Simulation summary

RbNa2Bi in Pmmn
functional: r2SCAN with spin-orbit coupling
E_inv (r2SCAN, negative for inverted bands): -0.03 eV

TiPd7 in Fm-3m, #225
functional: r²SCAN
magnetization M: 0.0 μ_B/atom

LaAuOTe in P4/nmm, #129
functional: r2SCAN with independent particles and r2SCAN's gap
independent-particle electronic dielectric constant: 9.86
polarization anisotropy of the absorption onset: 0.61 eV

LiTcN2 in I-42d
functional: r²SCAN
atomic volume: 12 A^3/atom